Calculated properties

Q: What does SCAN give for MgSc2Ru (space group P4/mmm)?
A: The density of states within about 0.2 eV of the Fermi level is 0.455 states/eV per atom and the mean Fermi velocity is 3.784 10⁵ m/s.

Task: estimate the HSE12s result for TaCo2Cu (space group Fm-3m).
Answer: computed band gap 0.0 eV

Q: What does BLYP give for TiP (space group Fm-3m)?
A: The elastic constant C44 is 55.16 GPa, the Poisson's ratio (Hill average) is 0.243, the longitudinal speed of sound in a polycrystal is 7.339 km/s, the transverse speed of sound in a polycrystal is 4.276 km/s and the elastic Debye temperature is 555.7 K.

Q: What does r²SCAN give for trigonal Sc2YS3 (space group P-3m1)?
A: The density of states within about 0.2 eV of the Fermi level is 0.486 states/eV per atom.

Task: estimate the PBEsol+D3 result for CS2 (space group Cmce) (at 0.5 GPa).
Answer: mean electron effective mass 1.18 m_e

Task: estimate the r²SCAN result for cubic ZrTi3O (space group Pm-3m).
Answer: Poisson's ratio (Hill average) 0.286, longitudinal speed of sound in a polycrystal 6.661 km/s, transverse speed of sound in a polycrystal 3.645 km/s and elastic Debye temperature 487.5 K

Task: estimate the PBEsol result for HfZrB (space group P2/m) (+1.6% biaxial strain in the (001) plane).
Answer: volume 17 Å³/atom

Q: What does MACE-MPA-0 (machine-learned potential) give for RuCo8 (space group I4/mmm)?
A: The shear modulus (Hill average) is 106.3 GPa, the Young's modulus (Hill average) is 271.3 GPa, the elastic constant C11 is 366.7 GPa, the elastic constant C12 is 84.36 GPa, the elastic constant C13 is 154.0 GPa and the elastic constant C33 is 295.2 GPa.

Q: What does PBEsol give for tetragonal ordered Cd0.5Zn0.5S (space group P-4m2) (biaxially strained by +1.6% in the (110) plane)?
A: The strain normal to the (110) plane is -2.240 %.

Task: estimate the PET-OMat-S (machine-learned potential) result for orthorhombic V2NbP (space group Cmcm).
Answer: shear modulus (Hill average) 99.10 GPa, Young's modulus (Hill average) 253.9 GPa, Poisson's ratio (Hill average) 0.281, longitudinal speed of sound in a polycrystal 7.026 km/s, transverse speed of sound in a polycrystal 3.877 km/s and elastic Debye temperature 531.0 K

Task: estimate the r²SCAN+SOC result for orthorhombic PdGe2 (space group Cmce).
Answer: density of states within about 0.4 eV of the Fermi level 0.335 states/eV per atom

Q: What does PBEsol+SOC give for orthorhombic MnMg3O4 (space group Cmmm)?
A: The net magnetic moment is 0.0 μB/atom.